Simulation summary

Q: What does r²SCAN give for SiC (silicon carbide) in Cm, #8?
A: The average distance from the C site to its 4 nearest neighbors is 1.770 Å.